DFT results

half-Heusler ErNiSb in F-43m by DFT-PBE → mean magnitude of the group velocity on the Fermi surface 0.350 10⁵ m/s, largest on-site spin moment 2.598 μ_B